DFT results

bare (10-10) surface of wurtzite ZnO, reaction Ta(NMe2)5 → Ta(NMe2)4* + NMe2* (dissociative adsorption), 1.34 nm² cell by r²SCAN+rVV10 => zero-point correction to the adsorption energy before reaction -0.04 eV, zero-point correction to the reaction energy (from the separated reactants to the product) -0.04 eV
gas-phase formation of Mo(CH3O)3Cl2 and HCl from Mo(CH3O)2Cl3 and CH3OH by protonolysis by PW6B95-D3(BJ)//ωB97X-D3(BJ) (remark: the same calculation in ωB97M-V missed its lab check on activation energies; the saddle lies below the separated products) => activation enthalpy at 298 K (from separated reactants, doublet path) -11.1 kJ/mol
O diffusion in the Al bulk by DFT (r2SCAN) (remark: this method missed its lab check) => migration barrier of the interstitial O 1.24 eV
(2×1)-reconstructed silicon (100) surface with one bromine atom bonded to each dimer atom, one impact of a neutral 25 eV Ar atom, incident along the normal, aimed at a point 0.1 Å from the middle of the widest gap between the top atoms, on a line that passes 1.90 Å from Si 1.2 Å below the top and 0.15 Å from Si 2.5 Å below the top, slab at 0 K, depths below the host's highest atom, negative above it by r²SCAN molecular dynamics (remark: one trajectory, not a mean) => distance from the projectile to its nearest atom (at 568 fs) 2.82 Å
Hf0.5Zr0.5O2/SiO2/Si(001), Hf atom (bonded to 5 O at 1.89 to 2.17 Å; 2.9 Å from the defect's centre; 2.8 Å into the amorphous Hf0.5Zr0.5O2 from the SiO2/Hf0.5Zr0.5O2 interface nearest the channel's lower face) at interstitial H (charge +1; 4.9 Å into the amorphous Hf0.5Zr0.5O2 from the SiO2/Hf0.5Zr0.5O2 interface nearest the channel's upper face) in a stack by PBEsol ΔSCF on HSE06 geometries (remark: atoms' shifts narrowly missed their lab check; one small model of the interface; without the defect, a final state kept from drawing electrons into an empty level; a final state kept from drawing electrons into an empty level; the frozen core made Hf's shifts 21% too large in test molecules) => core-level Hf 4f binding-energy shift (relative to the same atom without the defect) 0.10 eV, initial-state part of the Hf 4f shift (relative to the same atom without the defect) 0.10 eV, final-state (screening) part of the Hf 4f shift (relative to the same atom without the defect) 0.00 eV
GaN(10-10), with one NH2 on each top Ga and one H on each top N, reaction NH2* + HCOOH → O2CH* + NH3 (surface group's replacement), 0.99 nm² cell by r²SCAN+rVV10 (remark: the saddle covers only a later part of the step) => zero-point correction to the activation barrier (from the start of the path) 0.00 eV, zero-point correction to the transition-state energy (relative to the separated reactants) 0.05 eV
clean Mo(110), band of the C-H stretch of CH3 bonded to C (the higher in wavenumber of 2 such; 2 modes per cell) at the reacting site after the step SiH3(NiPr2) → SiH3* + NiPr2*, 1.1 nm² cell by rev-vdW-DF2 (remark: not checked against measurements; the product may have lower forms) => infrared intensity (per cell, field normal to the surface) 17 km/mol
V_Si near the Al2O3/Si(001) interface, 0.2 Å into the Si from interface 1, the upper (001) face of Si against Al2O3, at a site bonded to 2 O + 2 Si, Fermi level at the VBM of Si, against Si by hybrid DFT (HSE06) (remark: one site in one model; includes a wider rearrangement of the stack; the carrier is trapped on other atoms nearby; its rebonding leaves an atom further out short of a bond; not checked against measurements) => formation energy (charge -2) 4.17 eV